Formula, System, Method, Remark, Result
a Si vacancy with N in place of C beside it near the interface of SiO2 on the polar faces of 4H-SiC, "3.2 Å into the 4H-SiC from interface 1, the Si face, (0001), of 4H-SiC against SiO2", HSE06, one site in one model; the defect moves or rebonds away from this site; its rebonding leaves an atom further out short of a bond, net spin moment (charge state +3) 0.00 μB
O dangling bond (backed by one Ge) with F in place of the O near the interface of GeO2 on Ge(001) (model 2), 4.3 Å into the amorphous GeO2 from interface 2, HSE06, one site in one model, "net spin moment (charge state 0) 0.00 μB; length of the F atom's shortest bond, to Ge (charge state 0) 1.713 Å; intrinsic atomic orbital (IAO) charge of the F atom (charge state 0) -0.53 e"
O vacancy in the vicinity of the a-SiO₂/a-ZrO₂ interface, "4.0 Å into the amorphous ZrO2 from interface 2, at a site bonded to 3 Zr", HSE06, one site in one model, "net spin moment (charge state +2) 0.00 μB; shortest distance across the vacancy, Zr-Zr (charge state +2) 3.30 Å"
a Ga vacancy with added H near the interface of Al2O3 on GaN(0001), "3.4 Å into the GaN from interface 1, the Ga face, (0001), of GaN against Al2O3", HSE06, one site in one model, "net spin moment (charge state -2) 0.00 μB; length of the H atom's shortest bond, to N (charge state -2) 1.030 Å; intrinsic atomic orbital (IAO) charge of the H atom (charge state -2) 0.34 e"